Computed values

PBE+rVV10L gives the WMoN$_2$ (100) surface [Pnnm, #58] (t$_{film}$ = 7.3 Å) a work function Φ of 4.63 eV.
DFT-PBE predicts that the LaIrSi$_3$ (100) surface [I4mm, #107] (t$_{film}$ = 6.4 Å) has a work function Φ of 3.97 eV.
DFT-r2SCAN gives the B2 AlRu (110) surface [Pm$\bar{3}$m, #221] (t$_{film}$ = 10.6 Å) a work function Φ of 4.77 eV.
DFT-PBE predicts that the (100) surface of CoAuSi2 [Pmn21] (7.0 Å film) has a work function Φ of 4.77 eV.